DFT results

According to PBEsol+DMFT, the (100) surface of monoclinic Fe<sub>2</sub>Pd<sub>3</sub>Ni (space group #12) (3.9 Å thick film) has a largest screened d-shell local moment in the paramagnetic phase of 2.978 Bohr magnetons and a largest instantaneous d-electron local moment of 3.058 Bohr magnetons.

According to r2SCAN, a neutral V<sub>Pd</sub> center (site 1 of 3) in rhombohedral La<sub>3</sub>Pd<sub>4</sub> (space group #148) (28-atom cell, Pd-rich growth conditions) has a formation energy E<sub>f</sub> of 1.4 eV.

At the LDA level, Cs4H3Br (space group Pmmm) shows a formation energy from the elements of -0.7 eV/atom.

According to HLE16, the (001) surface of monoclinic BaMoO<sub>4</sub> (space group #11) (22.4 Å thick film) has a CBM depth below vacuum of 3.1 eV.

According to PBEsol, the (100) surface of tetragonal Na<sub>4</sub>OI<sub>2</sub> (space group #139) (6.9 Å thick film) has a calculated lowest direct bandgap of 2.016 eV.

According to HSE06, a neutral As-on-Ga antisite (site 1 of 6) in Ga8As5Sb3 (space group Pmm2) (32-atom cell, from the pure elements) (remark: doubtful: it includes the strain energy of another functional's geometry) has a formation energy E<sub>f</sub> of 2.2 eV.

At the r2SCAN level, the (110) surface of tetragonal Hf<sub>4</sub>RuZn<sub>3</sub> (space group #123) (11.5 Å thick film) shows a γ<sub>surf</sub> of 1.9 J m-2.

According to HISS, the (001) surface of YGaF6 (space group Fm-3m) (8.1 Å film) (remark: doubtful: it includes the strain energy of another functional's geometry) has a γ<sub>surf</sub> of 0.7 J m-2.

According to r2SCAN, the (110) surface of cubic RaPo (space group #225) (12.9 Å thick film) has an ionisation energy of 3.8 eV.

According to PBEsol, Sc3Co7Ga2 (space group C2/m) has a unit cell dimension a of 8.498 Å, a lattice parameter b of 4.906 Å and a c-axis length of 8.092 Å.

According to r2SCAN, hexagonal Nb<sub>5</sub>Si<sub>4</sub> (space group #193) has a unit cell dimension a of 7.821 Å and a c-axis length of 5.326 Å.

According to rVV10, a neutral V<sub>Te</sub> center (next to 3 Co and 2 Nb) in monoclinic NbCo<sub>2</sub>Te<sub>3</sub> (space group #11) (24-site supercell) has a near-Fermi-level density of states (DOS, window half-width ≈ 0.4 eV) of 0.835 states/eV per atom, a spin polarization ratio near the Fermi energy of -34.53 %, a total magnetic moment per cell of 8.411 Bohr magnetons and a maximum local spin moment of 1.267 Bohr magnetons.

According to r2SCAN, a neutral V<sub>Nb</sub> center in cubic NbMn<sub>4</sub>In (space group #216) (24-site supercell) has an average outward breathing displacement of the defect's nearest neighbours of 0.038 Å and a maximum host-atom displacement Δr<sub>max</sub> of 0.075 Å.

At the r2SCAN+SOC level, a neutral Sb<sub>In</sub> center in tetragonal InSbTe<sub>2</sub> (space group #123) (vs. pure elements, 32 atoms/cell) (remark: doubtful: it includes the strain energy of another functional's geometry) shows a formation energy E<sub>f</sub> of 1.0 eV.

According to PBEsol, Si substituting for Ge in Nb4GeC2Sb (space group P-6m2) (1 in 4) has a near-Fermi-level density of states (DOS, window half-width ≈ 0.4 eV) of 0.473 states/eV per atom.

At the SOGGA level, the (11-20) surface of Ba4SSe3 (space group R-3m) (6.9 Å film) shows a CBM depth below vacuum of 2.4 eV.

According to PBEsol, monoclinic SrIr<sub>5</sub>Zn<sub>7</sub> (space group #5) has a near-Fermi-level density of states (DOS, window half-width ≈ 0.4 eV) of 0.580 states/eV per atom.

According to r2SCAN+D3(BJ), a Mg<sub>Ga</sub> center (site 1 of 2) in epsilon-GaSe (1 out of 16) has a substitution energy E<sub>sub</sub> of 0.2 eV.

According to PBEsol, cubic ordered Si<sub>0.5</sub>Sn<sub>0.5</sub> (space group #199) has a near-Fermi-level density of states (DOS, window half-width ≈ 0.2 eV) of 0.421 states/eV per atom.

According to AK13, monoclinic MgCd<sub>4</sub>BeS<sub>3</sub>Te<sub>3</sub> (space group #8) has an absorption edge at α = 10 μm⁻¹ of 3.490 eV, a reflectance at 589 nm of 17.48 %, a refractive index at 589 nm of 2.437, an extinction coefficient κ (λ = 589 nm) of 0.000, a refractive index at 193 nm of 2.278 and an extinction coefficient κ (λ = 193 nm) of 1.502.

According to HSE06, BaAgBiS3 (space group P2_1/m) has a calculated lowest direct bandgap of 1.882 eV.

At the r2SCAN level, YNi4As2 (space group P42/mnm) shows a near-Fermi-level density of states (DOS, window half-width ≈ 0.4 eV) of 0.732 states/eV per atom.

At the r2SCAN level, a neutral Ba<sub>Ca</sub> center in tetragonal Ba<sub>9</sub>SrCa<sub>2</sub> (space group #123) (24-site supercell) shows a near-Fermi-level density of states (DOS, window half-width ≈ 0.4 eV) of 1.395 states/eV per atom.

At the HSE06 level, FeCoPt2 (space group I4/mmm) shows a near-Fermi-level density of states (DOS, window half-width ≈ 0.2 eV) of 0.285 states/eV per atom, a spin polarization ratio near the Fermi energy of -25.67 % and a maximum local spin moment of 3.599 Bohr magnetons.